Task: estimate the PET-OMat-S+D3(BJ) (machine-learned potential) result for a neutral missing N atom (site 2 of 2) in β-Ge3N4 (in the nitrogen-rich limit, using a cell of 28 atoms).
Answer: formation energy E_f 2.59 eV

Q: What does LDA give for a neutral Co-on-Ti antisite in TiNbCo4 [F-43m] (24-atom cell, from the pure elements)?
A: The formation energy E_f is 0.97 eV.

Q: What does PBE+D3 give for a neutral O interstitial in MgZn3O4 [Pm, No. 6] (32-atom host supercell, chemical potentials taken from the elemental phases) (remark: doubtful: it includes the strain energy of another functional's geometry)?
A: The formation energy E_f is 1.49 eV.

Q: What does SevenNet-l3i5 (machine-learned potential) give for neutral H in an interstitial position in Sc2GaAlO6 [Cm, No. 8] (30-atom host supercell, chemical potentials taken from the elemental phases)?
A: The formation energy E_f is 1.14 eV.

Task: estimate the MACE-MPA-0 (machine-learned potential) result for a neutral Ga interstitial in Ga2AlP3 [P3m1, No. 156] (36-atom host supercell, chemical potentials taken from the elemental phases).
Answer: formation energy E_f 1.98 eV

Q: What does PBEsol give for neutral O in an interstitial position in AuAg [R-3m, No. 166] (in the silver-rich limit, using a cell of 32 atoms) (remark: doubtful: it includes the strain energy of another functional's geometry)?
A: The formation energy E_f is 0.73 eV.

Q: What does PBE give for neutral Ga on the In site in InGaAlSb3 [Imm2, No. 44] (30-atom host supercell, chemical potentials taken from the elemental phases) (remark: doubtful: it includes the strain energy of another functional's geometry)?
A: The formation energy E_f is -0.30 eV.

Task: estimate the LDA result for a neutral missing Cu atom in RbCu4S3 [P4/mmm, No. 123] (32-atom host supercell, chemical potentials taken from the elemental phases) (remark: doubtful: it includes the strain energy of another functional's geometry).
Answer: formation energy E_f 0.63 eV

Task: estimate the PBE+D3 result for a neutral In vacancy (site 1 of 2) in In2GaAlN4 [I-4] (under +1.5% of biaxial strain in the (001) plane, 32-atom cell, from the pure elements) (remark: doubtful: it includes the strain energy of another functional's geometry).
Answer: formation energy E_f 5.81 eV

Task: estimate the PBEsol result for neutral C on the Si site (next to 1 C) in Si2CGe [R3m, No. 160] (28-atom host supercell, chemical potentials taken from the elemental phases).
Answer: formation energy E_f -0.02 eV

Task: estimate the PET-MAD-S 1.6 (machine-learned potential) result for a neutral Ga interstitial in InGaAl2Se6 [P1, No. 1] (30-atom host supercell, chemical potentials taken from the elemental phases).
Answer: formation energy E_f 1.61 eV

Q: What does r2SCAN give for a neutral missing Zn atom (site 4 of 6) in Zn2SSe [P3m1, No. 156] (48-atom host supercell, chemical potentials taken from the elemental phases) (remark: doubtful)?
A: The formation energy E_f is 4.06 eV.

Task: estimate the PBE result for a neutral S vacancy in galena (PbS) [Fm-3m] (32-atom cell, Pb-rich).
Answer: formation energy E_f 0.98 eV

Task: estimate the PBEsol result for neutral Se on the K site in K2Se [I4/mmm, No. 139] (in-plane strain: +1.5% biaxial, plane: (001), cell size: 24 atoms, μ_K at the K-rich limit).
Answer: formation energy E_f 5.66 eV

Q: What does PBEsol give for a neutral missing Ga atom (site 2 of 2) in Ga2NbSbO8 [Cm, No. 8] (36-atom host supercell, chemical potentials taken from the elemental phases)?
A: The formation energy E_f is 9.28 eV.

Task: estimate the PBEsol result for neutral H in an interstitial position in Si2GeO6 [C2, No. 5] (36-atom host supercell, chemical potentials taken from the elemental phases).
Answer: formation energy E_f 1.74 eV